First-principles data

| Crystal | Space group | Method | Result |
|---|---|---|---|
| Ni₂LaGe | #166 | r2SCAN meta-GGA | unscreened free-electron (Drude) plasma energy 4.89 eV; lowest of the three principal unscreened plasma energies 3.11 eV; lowest plasmon frequency 12.93 eV; LSPR quality factor −ε′/ε″ (λ = 633 nm) 0.36; total solar absorptance of an opaque surface 41 %; light transmittance τ_v of a 10 nm layer 34 % |
| InBa₂O₄ | #139 | r2SCAN meta-GGA | unscreened free-electron (Drude) plasma energy 1.56 eV; lowest of the three principal unscreened plasma energies 0.88 eV; lowest plasmon frequency 1.65 eV; width of the transparency window above the plasmon 0.00 eV; LSPR quality factor −ε′/ε″ (λ = 633 nm) 0.35; total solar absorptance of an opaque surface 74 % |
| BaNiRhAs2 | I-4m2 | r2SCAN meta-GGA | unscreened free-electron (Drude) plasma energy 4.32 eV; lowest of the three principal unscreened plasma energies 3.01 eV; lowest plasmon frequency 13.01 eV; total solar absorptance of an opaque surface 49 %; light transmittance τ_v of a 10 nm layer 45 %; spectral extent of optical hyperbolicity 0.00 eV |
| Ga₂InCu | #63 | r2SCAN meta-GGA | unscreened free-electron (Drude) plasma energy 8.33 eV; lowest of the three principal unscreened plasma energies 7.62 eV; lowest plasmon frequency 13.18 eV; LSPR quality factor −ε′/ε″ (λ = 633 nm) 1.6; total solar absorptance of an opaque surface 15 %; light transmittance τ_v of a 10 nm layer 12 % |
| ZnLa₂CaN | #123 | r2SCAN+rVV10 | unscreened free-electron (Drude) plasma energy 3.70 eV; lowest of the three principal unscreened plasma energies 3.56 eV; lowest plasmon frequency 7.58 eV; total solar absorptance of an opaque surface 49 %; light transmittance τ_v of a 10 nm layer 36 %; spectral extent of optical hyperbolicity 0.00 eV |
| GaZnAg₂Ba | #44 | r2SCAN meta-GGA | unscreened free-electron (Drude) plasma energy 4.57 eV; lowest of the three principal unscreened plasma energies 3.56 eV; lowest plasmon frequency 9.61 eV; LSPR quality factor −ε′/ε″ (λ = 633 nm) 0.64; total solar absorptance of an opaque surface 31 %; light transmittance τ_v of a 10 nm layer 28 % |
| Sc5Pd4Au | P4/mmm | r2SCAN meta-GGA | unscreened free-electron (Drude) plasma energy 6.08 eV; lowest of the three principal unscreened plasma energies 5.73 eV; lowest plasmon frequency 10.97 eV; LSPR quality factor −ε′/ε″ (λ = 633 nm) 0.93; total solar absorptance of an opaque surface 37 %; light transmittance τ_v of a 10 nm layer 60 % |
| NbRhPtCu | I-4m2 | r2SCAN meta-GGA | unscreened free-electron (Drude) plasma energy 5.19 eV; lowest of the three principal unscreened plasma energies 4.64 eV; lowest plasmon frequency 13.14 eV; total solar absorptance of an opaque surface 43 %; light transmittance τ_v of a 10 nm layer 16 %; spectral extent of optical hyperbolicity 0.00 eV |
| Zn₂Rh₅Nb | #139 | r2SCAN meta-GGA | unscreened free-electron (Drude) plasma energy 3.97 eV; lowest of the three principal unscreened plasma energies 3.72 eV; lowest plasmon frequency 21.25 eV; LSPR quality factor −ε′/ε″ (λ = 633 nm) 0.02; total solar absorptance of an opaque surface 35 %; light transmittance τ_v of a 10 nm layer 11 % |
| InPtRh₂ | #139 | r2SCAN meta-GGA | unscreened free-electron (Drude) plasma energy 3.87 eV; lowest of the three principal unscreened plasma energies 3.81 eV; lowest plasmon frequency 20.70 eV; LSPR quality factor −ε′/ε″ (λ = 633 nm) 0.28; total solar absorptance of an opaque surface 34 %; light transmittance τ_v of a 10 nm layer 16 % |
| PrScSi | I4/mmm | r2SCAN meta-GGA | unscreened free-electron (Drude) plasma energy 2.22 eV; lowest of the three principal unscreened plasma energies 1.58 eV; lowest plasmon frequency 13.70 eV; total solar absorptance of an opaque surface 52 %; light transmittance τ_v of a 10 nm layer 29 %; spectral extent of optical hyperbolicity 0.00 eV |
| ZnIrY₂ | #225 | r2SCAN meta-GGA | unscreened free-electron (Drude) plasma energy 5.06 eV; lowest plasmon frequency 12.96 eV; total solar absorptance of an opaque surface 43 %; light transmittance τ_v of a 10 nm layer 51 %; absorptive part ε_2 of the interband dielectric function averaged from 800 to 2500 nm 33 |
| Pt₂SrGe₂ | #139 | r2SCAN meta-GGA | unscreened free-electron (Drude) plasma energy 4.93 eV; lowest of the three principal unscreened plasma energies 3.19 eV; lowest plasmon frequency 14.49 eV; LSPR quality factor −ε′/ε″ (λ = 633 nm) 0.90; total solar absorptance of an opaque surface 37 %; light transmittance τ_v of a 10 nm layer 46 % |
| YLa₄Te₅ | #87 | r2SCAN+rVV10 | unscreened free-electron (Drude) plasma energy 4.48 eV; lowest of the three principal unscreened plasma energies 4.39 eV; lowest plasmon frequency 10.38 eV; LSPR quality factor −ε′/ε″ (λ = 633 nm) 0.08; total solar absorptance of an opaque surface 50 %; light transmittance τ_v of a 10 nm layer 73 % |
| CaZrAs | I4/mmm | r2SCAN meta-GGA | unscreened free-electron (Drude) plasma energy 3.44 eV; lowest of the three principal unscreened plasma energies 1.65 eV; lowest plasmon frequency 15.31 eV; total solar absorptance of an opaque surface 53 %; light transmittance τ_v of a 10 nm layer 49 %; spectral extent of optical hyperbolicity 0.42 eV |
| La2AgZn3Al4 | P-4m2 | r2SCAN meta-GGA | unscreened free-electron (Drude) plasma energy 4.51 eV; lowest of the three principal unscreened plasma energies 4.07 eV; lowest plasmon frequency 12.88 eV; LSPR quality factor −ε′/ε″ (λ = 633 nm) 0.08; total solar absorptance of an opaque surface 40 %; light transmittance τ_v of a 10 nm layer 21 % |
| Zr6RuRh5 | Cmmm | r2SCAN meta-GGA | unscreened free-electron (Drude) plasma energy 5.17 eV; lowest of the three principal unscreened plasma energies 4.88 eV; lowest plasmon frequency 11.44 eV; LSPR quality factor −ε′/ε″ (λ = 633 nm) 0.13; total solar absorptance of an opaque surface 40 %; light transmittance τ_v of a 10 nm layer 38 % |
| Sr3Pd4Ge2 | C2/m | r2SCAN meta-GGA | unscreened free-electron (Drude) plasma energy 3.22 eV; lowest of the three principal unscreened plasma energies 1.75 eV; lowest plasmon frequency 10.91 eV; total solar absorptance of an opaque surface 47 %; light transmittance τ_v of a 10 nm layer 39 %; spectral extent of optical hyperbolicity 0.00 eV |
| C15 Ir₂Np | - | r2SCAN meta-GGA | unscreened free-electron (Drude) plasma energy 3.70 eV; lowest plasmon frequency 14.58 eV; LSPR quality factor −ε′/ε″ (λ = 633 nm) 0.21; total solar absorptance of an opaque surface 35 %; light transmittance τ_v of a 10 nm layer 14 %; absorptive part ε_2 of the interband dielectric function averaged from 800 to 2500 nm 58 |
| RhScSi₃ | #65 | r2SCAN meta-GGA | unscreened free-electron (Drude) plasma energy 4.08 eV; lowest of the three principal unscreened plasma energies 2.70 eV; lowest plasmon frequency 18.72 eV; total solar absorptance of an opaque surface 48 %; light transmittance τ_v of a 10 nm layer 28 %; spectral extent of optical hyperbolicity 0.00 eV |
| BiIn₂Pd₆ | #189 | r2SCAN meta-GGA | unscreened free-electron (Drude) plasma energy 5.00 eV; lowest plasmon frequency 10.99 eV; LSPR quality factor −ε′/ε″ (λ = 633 nm) 0.31; total solar absorptance of an opaque surface 36 %; light transmittance τ_v of a 10 nm layer 28 %; spectral extent of optical hyperbolicity 0.00 eV |
| ZnCoY₂ | #123 | r2SCAN meta-GGA | unscreened free-electron (Drude) plasma energy 3.73 eV; lowest of the three principal unscreened plasma energies 2.37 eV; lowest plasmon frequency 12.81 eV; total solar absorptance of an opaque surface 48 %; light transmittance τ_v of a 10 nm layer 35 %; spectral extent of optical hyperbolicity 0.00 eV |
| MgScHfS4 | Imma | r2SCAN meta-GGA | unscreened free-electron (Drude) plasma energy 2.86 eV; lowest of the three principal unscreened plasma energies 2.37 eV; lowest plasmon frequency 1.52 eV; width of the transparency window above the plasmon 1.49 eV; total solar absorptance of an opaque surface 72 %; light transmittance τ_v of a 10 nm layer 92 % |
| Ta6Mo | C2/m | r2SCAN meta-GGA | unscreened free-electron (Drude) plasma energy 6.44 eV; lowest of the three principal unscreened plasma energies 5.39 eV; lowest plasmon frequency 22.93 eV; LSPR quality factor −ε′/ε″ (λ = 633 nm) 0.08; total solar absorptance of an opaque surface 35 %; light transmittance τ_v of a 10 nm layer 30 % |
| Ga₄InPt₃Ca₂ | #115 | r2SCAN meta-GGA | unscreened free-electron (Drude) plasma energy 5.23 eV; lowest of the three principal unscreened plasma energies 3.43 eV; lowest plasmon frequency 13.64 eV; LSPR quality factor −ε′/ε″ (λ = 633 nm) 0.87; total solar absorptance of an opaque surface 32 %; light transmittance τ_v of a 10 nm layer 36 % |
| AuPd₂Ti | #59 | r2SCAN meta-GGA | unscreened free-electron (Drude) plasma energy 4.03 eV; lowest of the three principal unscreened plasma energies 3.12 eV; total solar absorptance of an opaque surface 43 %; light transmittance τ_v of a 10 nm layer 18 %; spectral extent of optical hyperbolicity 0.00 eV; absorptive part ε_2 of the interband dielectric function averaged from 800 to 2500 nm 25 |
| Ga₆Pd₄Sr | #187 | r2SCAN meta-GGA | unscreened free-electron (Drude) plasma energy 5.33 eV; lowest of the three principal unscreened plasma energies 4.24 eV; lowest plasmon frequency 13.14 eV; LSPR quality factor −ε′/ε″ (λ = 633 nm) 0.96; total solar absorptance of an opaque surface 28 %; light transmittance τ_v of a 10 nm layer 29 % |
| Nb₁₃Ti₃ | #38 | r2SCAN meta-GGA | unscreened free-electron (Drude) plasma energy 5.98 eV; lowest of the three principal unscreened plasma energies 5.88 eV; lowest plasmon frequency 10.37 eV; LSPR quality factor −ε′/ε″ (λ = 633 nm) 0.29; total solar absorptance of an opaque surface 31 %; light transmittance τ_v of a 10 nm layer 25 % |
| Ru₃YbB₂ | #191 | r2SCAN meta-GGA | unscreened free-electron (Drude) plasma energy 4.20 eV; lowest of the three principal unscreened plasma energies 3.83 eV; LSPR quality factor −ε′/ε″ (λ = 633 nm) 0.10; total solar absorptance of an opaque surface 37 %; light transmittance τ_v of a 10 nm layer 32 %; absorptive part ε_2 of the interband dielectric function averaged from 800 to 2500 nm 50 |
| GaRh₅Zr₂ | #55 | r2SCAN meta-GGA | unscreened free-electron (Drude) plasma energy 3.29 eV; lowest of the three principal unscreened plasma energies 2.83 eV; lowest plasmon frequency 12.71 eV; total solar absorptance of an opaque surface 45 %; light transmittance τ_v of a 10 nm layer 15 %; spectral extent of optical hyperbolicity 0.00 eV |
| Sc5Mg2Rh2Ga | P4/mbm | r2SCAN meta-GGA | unscreened free-electron (Drude) plasma energy 2.90 eV; lowest of the three principal unscreened plasma energies 2.56 eV; lowest plasmon frequency 12.33 eV; LSPR quality factor −ε′/ε″ (λ = 633 nm) 0.17; total solar absorptance of an opaque surface 42 %; light transmittance τ_v of a 10 nm layer 31 % |
| MgPt12B4 | Im-3 | r2SCAN meta-GGA | unscreened free-electron (Drude) plasma energy 2.88 eV; lowest plasmon frequency 21.63 eV; LSPR quality factor −ε′/ε″ (λ = 633 nm) 0.18; total solar absorptance of an opaque surface 42 %; light transmittance τ_v of a 10 nm layer 21 %; absorptive part ε_2 of the interband dielectric function averaged from 800 to 2500 nm 36 |